DFT results

SiH2Cl2 on Si-terminated tetragonal WSi2(112) in the presence of preadsorbed chlorine (8.0 × 10¹⁴ atoms/cm²), A = 1.24 nm² | rev-vdW-DF2 (remark: the surface itself rearranges; the layer rearranges into a lower form than its reference; the layer has a lower arrangement that the search missed; may include a further rebuilding of the surface) | intra-adsorbate Cl–Si bond length 2.06 Å | intra-adsorbate Si–H bond length 1.48 Å